DFT results

FeGeOSe (space group Pca21), sheet, 2 layers | r2SCAN (remark: not the ground state; doubtful: the cells may differ in a second way, such as a distortion that only some of them made, so their differences needn't come from the stated change) | electron affinity: 4.19 eV
(100) tetragonal InGa4P2As3 surface (space group #119), 8.0 Å thin film | PBEsol | electron affinity: 4.08 eV
(100) tetragonal Fr2SnI4 surface (space group #139), 6.1 Å thin film | PBEsol | electron affinity: 3.04 eV
hexagonal TiS2 (space group #186), nanosheet, layer count 2 | HSE06+D3 (remark: doubtful) | electron affinity: 5.57 eV
Li6UO6 (space group R-3m), (10-11) surface, 5.2 Å film | rVV10+SOC | electron affinity: 2.59 eV
CdHg3ZnSe5 (space group Imm2), (100) surface, 8.5 Å film | r2SCAN+D4 | electron affinity: 4.56 eV
CoGeO3 (space group C2/c), (001) surface, 4.9 Å film | HSE06 | electron affinity: 3.52 eV
monoclinic Mo2SSeTe2 (space group #8), nanosheet, layer count 1 | LDA (remark: doubtful) | electron affinity: 4.08 eV